DFT results

We ran HSE on the neutral V_Sr defect (12-fold site) in Sr2Pd5P2 (P4/mmm, #123) (36-atom cell) and found that its density of states within about 0.4 eV of the Fermi level is 0.358 states/eV per atom. When the Zn_Ag defect in K3Ag2F7 (Ccce, #68) (1 in 4) is calculated with GGA-PBEsol, the density of states within about 0.4 eV of the Fermi level is 0.236 states/eV per atom. When the neutral V_Co defect in Sc4IrCo2 (R-3m, #166) (28-atom cell) is calculated with TM, the density of states within about 0.4 eV of the Fermi level is 0.625 states/eV per atom. We ran GGA-PBEsol on ScCu6O8 (Fm-3m) and found that its density of states within about 0.4 eV of the Fermi level is 0.427 states/eV per atom. When the neutral V_Y defect (20-fold site) in YRh2Pt (C2/m, #12) (36-atom cell) is calculated with rev-vdW-DF2, the density of states within about 0.4 eV of the Fermi level is 0.809 states/eV per atom. We ran r²SCAN on a neutral Sc-on-La antisite in La3Y3ScSe8 (R-3m) (30-atom cell) and found that its density of states within about 0.4 eV of the Fermi level is 0.535 states/eV per atom. We ran GGA-PBEsol on VIn2Ga2 (Fmmm) and found that its density of states within about 0.4 eV of the Fermi level is 0.799 states/eV per atom, its spin polarisation near the Fermi level is -16.46 %, its largest spin moment on one atom is 0.507 μB and its energy of mixing from VGa4 and VIn4 in the Im-3m structure is 13.30 meV/atom. When the O_S defect in In2GeSTe2 (I4mm, #107) (1 in 5) is calculated with GGA-PBEsol, the density of states within about 0.4 eV of the Fermi level is 0.331 states/eV per atom. We ran HSE on the Pt_Ir defect in SrIr2Ge2 (I4/mmm, #139) (1 in 10) and found that its density of states within about 0.4 eV of the Fermi level is 0.221 states/eV per atom. We ran v2-sregTM on Ti4IrRh (P4/mmm, #123) and found that its density of states within about 0.4 eV of the Fermi level is 0.564 states/eV per atom. We ran r²SCAN+SOC on Nb2AuC (R-3m, #166) and found that its density of states within about 0.4 eV of the Fermi level is 0.496 states/eV per atom. When TiNi3Si8 (R-3m, #166) is calculated with HSE, the density of states within about 0.4 eV of the Fermi level is 0.295 states/eV per atom. When the neutral B_i defect in Sc2HfIr9 (P4/mmm, #123) (24-atom cell) is calculated with TM, the density of states within about 0.4 eV of the Fermi level is 0.740 states/eV per atom. We ran r²SCAN on La2Ni3ZnSi4 (C222, #21) and found that its density of states within about 0.4 eV of the Fermi level is 0.406 states/eV per atom. We ran HSE on Zr4NbAu3 (P4/mmm, #123) and found that its density of states within about 0.4 eV of the Fermi level is 0.798 states/eV per atom. We ran r²SCAN on the neutral V_Pt defect (site 2 of 4) in Ti2Pt9In (P4/mmm, #123) (24-atom cell) and found that its density of states within about 0.4 eV of the Fermi level is 0.388 states/eV per atom. When Mg14NbGa (P-6m2, #187) is calculated with r²SCAN, the density of states within about 0.4 eV of the Fermi level is 0.431 states/eV per atom. We ran vdW-DF2 on Ti4AuSbN2 (P-6m2) and found that its density of states within about 0.4 eV of the Fermi level is 0.758 states/eV per atom. We ran r²SCAN+rVV10 on the neutral V_Mo defect in MoFeIr6 (P4/mmm, #123) (32-atom cell) (remark: not the ground state) and found that its density of states within about 0.4 eV of the Fermi level is 0.776 states/eV per atom, its spin polarisation near the Fermi level is 13.29 % and its largest spin moment on one atom is 3.360 μB. We ran HISS on the neutral Vac_V defect (site 3 of 4) in V15Ru (Pm-3m, #221) (32-atom cell) and found that its density of states within about 0.4 eV of the Fermi level is 0.980 states/eV per atom. We ran r²SCAN on the neutral H_i defect in Ba6RhSb2 (P31m, #157) (27-atom cell) and found that its density of states within about 0.4 eV of the Fermi level is 0.757 states/eV per atom. We ran WC on Ni substituting for Pt (site 4 of 7) in Pt7Cu5 (P4mm) (14.3% Ni) and found that its density of states within about 0.4 eV of the Fermi level is 1.052 states/eV per atom, its net spin moment of the cell is 0.000 μB and its largest spin moment on one atom is 0.000 μB. When PtPd6Ag (P4/mmm, #123) is calculated with GGA-PBEsol, the density of states within about 0.4 eV of the Fermi level is 1.482 states/eV per atom. We ran BEEF-vdW on Zr3Ni4Si2 (P31m, #157) and found that its density of states within about 0.4 eV of the Fermi level is 0.799 states/eV per atom. When the neutral B_i defect in Ta4Nb2C3 (P3m1, #156) (36-atom cell) is calculated with GGA-PBEsol, the density of states within about 0.4 eV of the Fermi level is 0.344 states/eV per atom. When Nb2Pt2S4Te3Se (P1, #1) is calculated with GAM, the density of states within about 0.4 eV of the Fermi level is 0.513 states/eV per atom. We ran HSE on the Bi_As defect (site 1 of 2) in Y8SiAs4S3 (R-3m, #166) (1 in 8) and found that its density of states within about 0.4 eV of the Fermi level is 0.204 states/eV per atom. We ran vdW-DF-cx on a neutral Ir-on-La antisite in LaIrAl6 (P4/mmm) (32-atom cell) and found that its density of states within about 0.4 eV of the Fermi level is 0.447 states/eV per atom. When TiWCo5RuAl4 (Pmmm, #47) is calculated with GGA-PBEsol, the density of states within about 0.4 eV of the Fermi level is 0.585 states/eV per atom, the spin polarisation near the Fermi level is 13.93 %, the largest spin moment on one atom is 0.636 μB and the energy of mixing from TiWRu6Al4 and TiWCo6Al4 in the Pmmm structure is 22.01 meV/atom. We ran DFT-LDA on the neutral C_i defect in YGe (C2/c, #15) (32-atom cell) and found that its density of states within about 0.4 eV of the Fermi level is 0.562 states/eV per atom. When PtPd4InGe (P4/mmm, #123) is calculated with HSE, the density of states within about 0.4 eV of the Fermi level is 0.275 states/eV per atom. We ran BEEF-vdW on the neutral Ca_i defect in Ca2Cu3ZnGe4 (P-4m2, #115) (30-atom cell) and found that its density of states within about 0.4 eV of the Fermi level is 0.312 states/eV per atom.